When Rh2AgCu3 (P4/mmm, No. 123) is calculated with DFT-PBEsol, the second-order elastic constant C13 is 174.2 GPa, the second-order elastic constant C33 is 196.3 GPa, the second-order elastic constant C44 is 100.8 GPa, the highest spin magnetic moment among all atomic sites is 0.361 μB, the polycrystalline Poisson's ratio ν (Hill average) is 0.368 and the longitudinal wave velocity of the polycrystalline aggregate is 4.903 km s⁻¹.

We ran vdW-DF2 on iron diboride (P6/mmm, No. 191) (constrained to the AlB2 lattice) and found that its calculated band gap Eg is 0.00 eV.

When Zr2NbSb (P4/mmm, No. 123) is calculated with DFT-HSE06 (remark: doubtful: it includes the strain energy of another functional's geometry), the heat of formation is -0.49 eV per atom.

We ran LAK on IrPt2PdSi4 (Pm) and found that its average DOS within approximately ±0.2 eV of the Fermi level is 0.214 states/eV per atom.

We ran DFT-r2SCAN on Rb2PdPtO4 (Amm2, No. 38) (under biaxial strain of -2.4% in the (100) plane) and found that its maximum first-shell O–neighbour separation r_max is 1.970 Å and its out-of-plane strain normal to (100) is 0.646 %.

When Pb4SnS2Se3 (R-3m) is calculated with DFT-PBEsol, the average volume per atom is 26.9 Å³ per atom.

When Nb3Mn5Co3Zn (P3m1, No. 156) is calculated with DFT-HSE06 (remark: doubtful: it includes the strain energy of another functional's geometry), the heat of formation is 0.58 eV per atom.

We ran HSE06+D3 on Al4Se4BrClI2 (P1, No. 1) (constrained to the Al4Te4BrClI2 lattice) and found that its calculated band gap Eg is 2.74 eV.

When K2InBiBr6 (R3) is calculated with DFT-r2SCAN, the heat of formation is -1.41 eV per atom.

We ran DFT-PBEsol on BiIrF6 (R-3, No. 148) and found that its heat of formation is -1.81 eV per atom.

We ran DFT-PBEsol on MnP-type MoAs (Pnma) (+2% biaxial strain in the (001) plane, other dimensions held) and found that its average DOS within approximately ±0.2 eV of the Fermi level is 0.628 states/eV per atom, its strain energy is 15.06 meV atom⁻¹ and its mean biaxial stress (tension positive) is 7.084 GPa.

We ran DFT-PBEsol on NbNi2Zn3 (P4/mmm, No. 123) and found that its softest optical mode frequency at q = 0 (negative if unstable) is 114.6 cm^-1.

When Ni7Mg (Fm-3m) (+1% biaxial strain in the (001) plane) is calculated with PET-OMat-S (machine-learned potential), the average volume per atom is 11.4 Å³ per atom.

We ran LAK on Ni3HgAl2 (P4/mmm, No. 123) (constrained to the Ni3ZnAl2 lattice) and found that its average DOS within approximately ±0.2 eV of the Fermi level is 0.423 states/eV per atom.

We ran PBEsol+DMFT on MnIr2Al3 (P4/mmm, No. 123) and found that its highest long-lived on-site d-electron moment in the paramagnetic (PM) phase is 1.683 μB, its largest instantaneous d-electron local moment is 2.394 μB and its quasi-particle mass in units of the bare band mass is 3.148.

We ran DFT-PBEsol on ScCsTe2O8 (P-3m1, No. 164) (remark: doubtful) and found that its orientationally averaged effective hole mass (harmonic average) is 2.822 mₑ.

When WRu3 (Imm2, No. 44) (uniaxial strain ε = -3% along [001]) is calculated with GAM, the average DOS within approximately ±0.2 eV of the Fermi level is 0.841 states/eV per atom and the mean magnitude of the group velocity on the Fermi surface is 4.349 10⁵ m/s.

We ran rev-vdW-DF2 on Sr2SnI6 (R-3m, No. 166) (under an applied pressure of 2 GPa) and found that its average volume per atom is 39.2 Å³ per atom.

When MgHgSe2 (P-6m2, No. 187) is calculated with DFT-PBEsol, the D_calc is 6.017 g/cm3, the average distance from each atom to its closest neighbor is 2.634 Å, the a is 4.562 Å, the lattice parameter c is 5.861 Å and the mean distance d_avg of the 5 nearest atoms from the Hg site is 2.753 Å.

When TiAlO3 (R3m, No. 160) is calculated with DFT-PBEsol, the highest spin magnetic moment among all atomic sites is 0.868 μB.

We ran DFT (LDA) on MgAuP (P63/mmc, No. 194) (under an applied pressure of 4 GPa) and found that its average DOS within approximately ±0.2 eV of the Fermi level is 0.209 states/eV per atom.

We ran DFT-r2SCAN on LaYIr2Zn (Pmmn, No. 59) (under an applied pressure of 1.5 GPa) and found that its calculated band gap Eg is 0.00 eV.

When C31H19N3 (Cc) is calculated with rVV10, the a is 16.56 Å, the b-axis length is 14.05 Å, the lattice parameter c is 9.120 Å, the D_calc is 1.364 g/cm3, the average distance from each atom to its closest neighbor is 1.169 Å and the β (conventional cell) is 95.69 °.

We ran SevenNet-0 (machine-learned potential) on Ba2PbS3 (P-3m1, No. 164) (remark: without LO-TO splitting) and found that its highest-frequency Γ mode without LO–TO splitting is 232 cm^-1.